First-principles data

formula, symmetry, method, remark, bulk modulus [GPa]
cubic Pd7Ge, "Fm-3m, cubic", GFN1-xTB (tight binding), -, 137
tetragonal ordered Mg0.5Cd0.5Co, "P4/mmm, tetragonal", MACE-MPA-0 (machine-learned potential), not the ground state, 98